First-principles data

When V_O + S near the interface of a-SiO2 on a-InGaZnO4 (model 2) (1.3 Å from interface 2 on the amorphous InGaZnO4 side) is calculated with HISS (remark: one site in one model; a metastable level in HSE06; the same calculation in HSE06 missed its lab check), the thermodynamic transition level ε(+1/0) relative to the valence band maximum of amorphous InGaZnO4 is 1.24 eV.
We ran LAK on r²SCAN geometries on a Zn atom (bonded to 4 O; 3.46 Å from the defect) at an O vacancy holding two H (charge +2; as one H on metal and a hydroxyl; the missing O was bonded to 2 In and 2 Zn; nearest metals Zn at 1.8 Å, Zn at 2.3 Å, In at 2.5 Å, In at 2.6 Å and Zn at 2.8 Å) in a-InZnO (In:Zn = 1:3) (remark: such values missed their lab check; a learned potential made the glass) and found that its electric quadrupole interaction constant C_Q(⁶⁷Zn) is 18.9 MHz.
When a C atom (in C2H6Al; bonded to 3 H and Al; one of 2 alike) of reacted AlMe3 (split into C2H6Al (on O) and CH3 (on Mo)) on Mo(110) surface with a 1/2 ML (2×1) oxygen overlayer in threefold sites (adsorbate coverage of 0.89 per nm²) is calculated with r²SCAN on r²SCAN+rVV10 geometries (remark: other products may be lower), the Q_Bader of C (ground state) is -0.69 e, the Bader charge on core-ionised C, counting the hole's positive charge is -1.33 e, the gain in QTAIM electron population of the adsorbate due to the core hole (exaggerates the charge transfer) is 0.28 and the highest minus lowest initial-state C 1s core-level shift (CLS) among like atoms is 0.07 eV.
We ran B2GP-PLYP-D3(BJ)//ωB97X-D3(BJ) on the gas-phase dissociative electron attachment e⁻ + WH → W + H⁻ (remark: not checked against measurements; a ground state's spin is unsure) and found that its thermodynamic threshold energy at 0 K is 2.34 eV.